Calculated properties

Task: estimate the r²SCAN+U result for monoclinic Ba₂FeV₂O₉ in P2₁/m, No. 11 (remark: has imaginary modes).
Answer: largest imaginary phonon frequency -40 1/cm, high-frequency edge of the phonon DOS 969 1/cm and highest zone-center longitudinal optical phonon frequency 962 1/cm

Q: What does r2SCAN give for monoclinic SrGdAgS₃ in C2/m, No. 12 (remark: has imaginary modes)?
A: The largest imaginary phonon frequency is -12 1/cm, the high-frequency edge of the phonon DOS is 303 1/cm and the highest zone-center longitudinal optical phonon frequency is 300 1/cm.